1. Sr2Os2O7 (Fd-3m, cubic): r2SCAN E_form -1.93 eV atom⁻¹
2. Li2GeAs2 (C2/c, monoclinic): r2SCAN E_form -0.43 eV atom⁻¹
3. TlNdSe2 (R-3m, rhombohedral): r2SCAN+rVV10 E_form -1.58 eV atom⁻¹
4. NaCuNi2O6 (C2/m): r2SCAN E_form -1.00 eV atom⁻¹